DFT results

Sc4Y2As3Te3 (space group #2); r2SCAN+D3(BJ)-ATM+SOC (remark: doubtful: it includes the strain energy of another functional's geometry); energy of mixing from Sc2AsTe and Y2AsTe in the R-3m structure: 16.02 meV/atom